NaSc2PS2 (R-3m); HSE06 hybrid DFT; computed minimum direct energy gap: 2.22 eV
ScAl3C2N (P6_3/mmc, hexagonal); a learned potential, on a structure that the potential relaxed and DFT didn't; V_MLIP (MLIP-relaxed geometry, not DFT-relaxed): 11.05 Å^3/atom; formation energy from a machine-learning potential on its own relaxed structure without DFT relaxation: -0.719 eV/atom; ΔE_MLIP vs. competing phases (MLIP-relaxed, not DFT-relaxed): 158 meV atom⁻¹
In4S3 (Pnnm, orthorhombic), temperature: 300; derived from AMSET without the carriers' screening of phonons (r2SCAN's bands fitted to HSE06's, with spin-orbit coupling), and from the phonons' Boltzmann equation (r2SCAN); peak n-type ZT at room temperature with the calculated lattice thermal conductivity: 0.12
In2TeO5 (P-1); r2SCAN+rVV10; computed VBM–CBM gap: 2.87 eV
Ti3B4C (P6_3/mmc, hexagonal); r2SCAN meta-GGA; ΔHf: -1.07 eV/atom
AgZn2Al (P-6m2, hexagonal); r2SCAN meta-GGA; magnetic moment per atom: 0.00 μB/atom
FeTaO4 (P21/c); r2SCAN+U, with HSE06's ε∞; wavenumber of the highest vibrational mode at the Brillouin zone center with TO–LO splitting: 872 cm^-1; maximum principal refractive index n_max: 2.39
Sr3LaP3 (R3c, rhombohedral); r2SCAN+rVV10; K0: 48 GPa
MgZrN2 (R-3m), temperature: 300; Boltzmann equation in PET-MAD, on a structure that the potential relaxed and DFT didn't; wave-like tunneling fraction of κL at room temperature from the Boltzmann transport equation with a machine learning potential: 1.71 %; proportion of heat-carrying phonon scattering due to 4-phonon interactions at room temperature (Peierls-Boltzmann equation, machine-learning force field): 7.5 %; cutoff MFP giving half of the total lattice thermal conductivity at room temperature by the BTE with a machine-learned force field: 34.2 nm; aa component of the lattice thermal conductivity tensor at room temperature (phonon Boltzmann equation, ML interatomic potential): 18.47 W/(m·K); b-axis lattice thermal conductivity at room temperature (machine-learned interatomic potential, phonon BTE): 18.47 W/(m·K); c-axis lattice thermal conductivity at room temperature from the Boltzmann transport equation with a machine-learned potential: 11.39 W/(m·K)
TlBiSe2 (P-3m1, trigonal); HSE06 hybrid DFT; computed VBM–CBM gap: 0.40 eV
Cu2Al3 (P6_3/mmc, hexagonal); r2SCAN meta-GGA; cell volume per atom: 15.5 Å^3/atom
BeZn3Al4Sb4Te4 (R3m, rhombohedral); r2SCAN+rVV10; ΔHf: -0.35 eV/atom
CsBrCl2 (P6_3/mmc, hexagonal); HSE06+D3; computed minimum direct energy gap: 3.82 eV; computed band gap in the presence of spin-orbit coupling: 3.52 eV; density: 3.71 g/cm³; E_hull (compound itself excluded from the hull): 95 meV atom⁻¹
Ag2MgSnTe4 (I-4, tetragonal), temperature: 300, bands: hse06, carriers: holes, doping: 19; r2SCAN's bands fitted to HSE06's (with spin-orbit coupling); Eg of the adopted band structure in HSE06 with spin-orbit interaction: 0.87 eV
CuIn5Te8 (I-4m2), temperature: 600, bands: hse06, carriers: holes, doping: 19; strained cells' stresses (r2SCAN+rVV10); input longitudinal modulus for the AMSET calculation: 56 GPa
Li2TiS3 (P-1, triclinic); r2SCAN meta-GGA; cell volume per atom: 16.4 Å^3/atom